{"compound": "diamond(100)-(2×1), with one H on each dimer atom", "system": "etch step (*C)2(*CH)CH + CH3(g) → (*C)2(*CH)C• + CH4(g) (CH3• taking H), 1.01 nm² cell", "method": "HSE06-D3(BJ)//r2SCAN+rVV10", "remark": "its k-points omit Γ, so the gap may be too wide", "computed thin-slab energy gap before the reaction step, taking surface states into account [eV]": 4.62, "E_HOMO (slab, before reaction, vs. vacuum) [eV]": -5.11, "lowest unoccupied level of the slab relative to the vacuum level before reaction [eV]": -0.49, "computed transition-state bandgap of the thin slab with surface states [eV]": 2.69, "computed electronic gap of the thin product slab (surface states included, no gas-phase products present) [eV]": 3.33, "highest occupied energy level of the slab relative to vacuum after the reaction step and removal of any gaseous product [eV]": -4.79}
{"compound": "reaction of Si(OSiH3)2(OH)–OSiH3 (model compound for SiO2) with H3PO4 and the H3O⁺ ion that cleaves the Si–O linkage in water", "system": "associative mechanism, 3 additional explicit waters, preformed etchant complex at 1 mol/L", "method": "r2SCAN-D4/SMD//B3LYP-D4", "remark": "this method missed its lab check; in ωB97M-V/SMD it lies below a neighboring minimum, so is no barrier from that side", "Gibbs energy ΔG of the Si–O bond-breaking transition state TS3 at 25 °C referenced to infinitely separated reactants [kJ mol⁻¹]": 73.7}
{"compound": "Mo (molybdenum)", "space_group": "Im-3m", "system": "Ti-Cl pair (Ti on Mo's site and Cl on Mo's site), 4.15 Å pair in a 108-site cell, parent sites 4.46 Å apart, 2 host atoms common to both first shells", "method": "DFT-r2SCAN", "shortest chlorine-molybdenum distance [Å]": 2.49, "displacement of Cl from the ideal lattice site [Å]": 0.43}
{"compound": "hydroxylated m-HfO2(-111) surface with terminal OH, bridging OH and H2O coverages of 2.3, 2.3 and 2.3 nm⁻²", "system": "N atom (in C9H17N2Zr; bonded to 2 C and Zr; N-C 1.44 Å, N-Zr 2.08 Å) of the adsorbed product of the step O-H* + ZrCp(NMe2)3 → O-Zr(C5H5)(NMe2)2* + HNMe2, adsorbed at a surface density of 0.76 × 10¹⁴ per cm²", "method": "r2SCAN on r2SCAN+rVV10 geometries", "remark": "the product may have lower forms", "initial-state Bader charge of N (no core hole) [e]": -1.25, "atoms-in-molecules (AIM) charge on N with the core vacancy present and its charge counted [e]": -1.21, "core-hole-induced increase in the adsorbate's Bader electron count (overestimates CT)": 0.14}
{"compound": "diamond-cubic Ge", "space_group": "Fd-3m", "system": "Ga on Ge's site next to S on Ge's site, at the measured lattice, charge 0, spin 1/2, about C3v symmetry, nucleus: Ga with 3 Ge at 2.43 Å and 1 S at 2.52 Å, part of the defect, 4.03 Å from the atom with the most spin", "method": "DFT-HSE06", "remark": "the cell is far too small for this state; sensitive to the k-mesh; the isotropic part lacks core polarization", "smallest-magnitude principal value of the ⁶⁹Ga hyperfine tensor [MHz]": 12.9, "⁶⁹Ga principal hyperfine coupling constant (second largest in magnitude) [MHz]": 12.9, "⁶⁹Ga A-tensor eigenvalue of largest magnitude [MHz]": 20.4}
{"compound": "4H-SiC", "space_group": "P63mc", "system": "C on Si's site next to Ga on Si's site, in its lowest form at each charge", "method": "DD-r2SCAN", "remark": "not checked against measurements", "lowest of the three principal elastic dipole components, charge -1, Fermi level pinned to the VBM (positive = lattice dilation) [eV]": -10.2, "P2 (principal elastic dipole components ordered P1 ≤ P2 ≤ P3, positive = expansive), q = -1, EF = E_VBM [eV]": -9.4, "largest principal value of the elastic dipole tensor in charge state -1 with the Fermi level at the VBM (positive for lattice expansion) [eV]": -4.3}
{"compound": "elementary step SiH2Cl2* → SiHCl2* + H* on the Ni/Si-terminated NiSi(111) surface precovered by 1.3 iPr-amd nm⁻²", "system": "1.54 nm² cell, iPr-amd: N,N'-diisopropylacetamidinate", "method": "harmonic transition-state theory on rev-vdW-DF2", "remark": "this method missed its lab check on clean surfaces' barriers; the saddle is mainly another motion than the bond's breaking", "lg(k_fwd/s⁻¹) at 200 °C": 9.6, "lg(k_fwd/s⁻¹) at 300 °C": 9.9, "lg(k_fwd/s⁻¹) at 400 °C": 10.2, "lg(k_rev/s⁻¹) at 300 °C, site-normalised, unit coverages": 1.6, "log10(reaction probability per collision from the gas) at 300 °C, site blocking by the layer ignored": -1.6}
{"compound": "an N dangling bond (backed by three Ga) with Se in place of the N near the interface of SiO2 on the polar faces of GaN", "system": "1.1 Å into the GaN from interface 2, the N face, (000-1), of GaN against SiO2", "method": "DFT-HSE06", "remark": "one site in one model", "net spin moment of the cell at charge 0 [μ_B]": 0.00, "Se–Ga bond length, the shortest bond of the Se atom, in charge state 0 [Å]": 2.317, "intrinsic atomic orbital (IAO) partial charge of Se in charge state 0 [e]": 0.04}
{"compound": "SiClOCH3 adsorbed on Si-terminated HfSi(210) (axes b < c < a)", "method": "r2SCAN+rVV10//rev-vdW-DF2", "remark": "the same calculation in rev-vdW-DF2 missed its lab check", "formation energy, gas references CH4, H2O, SiH4, HCl and H2 [eV]": -1.59}
{"compound": "polar orthorhombic HfO2 (space group Pca2_1) with 12.5% of the cations replaced by Sc and 6.25% by W", "system": "no applied stress, one quasirandom Hf26Sc4W2O64 supercell, single-domain homogeneous reversal by way of the T phase (P4_2/nmc)", "method": "DFT-r2SCAN", "remark": "not checked against measurements; the tetragonal structure is distorted", "barrier height for polarization switching [meV per formula unit]": 50.3, "energy offset of the reversed-polarization state from the starting state, without dopant migration [meV per formula unit]": 0.9, "c-axis spontaneous polarization, half the polarization change on switching [μC/cm²]": 48.7}
{"compound": "amorphous InGaZnO_x (In/Ga/Zn molar ratio 1/1/4)", "system": "Ga atom (bonded to 4 O; 3.30 Å from the defect) at an O vacancy with one H 3.4 Å away (charge -1; as H on metal; the missing O was bonded to 1 Ga and 2 Zn; the metals nearest to the vacant site are Zn at 1.6 Å, Zn at 1.7 Å, Zn at 2.1 Å, Zn at 2.2 Å and Zn at 3.3 Å)", "method": "DFT-r2SCAN", "remark": "such values missed their lab check; a learned potential made the glass; it may ionize in a larger cell; metals trap two of the electrons, and in HSE06 such forms are almost never as stable as charge +1; includes a lasting rearrangement of the glass", "C_Q(⁷¹Ga) [MHz]": -7.5, "asymmetry parameter of the nuclear quadrupole interaction": 0.45}
{"compound": "β-trisilicon tetranitride", "space_group": "P63/m", "system": "substitutional C impurity at the Si site neighboring a substitutional Al impurity at the Si site (CSi–AlSi), total spin moment of 1 μB in the 0 charge state and 0 μB in the -1 charge state, with a metastable structure in the -1 charge state", "method": "DD-r2SCAN", "remark": "from an extrapolated curve; such barriers missed their lab check, and real ones can be far lower", "classical activation energy for hole capture at charge -1, from the CC diagram [eV]": 0.63}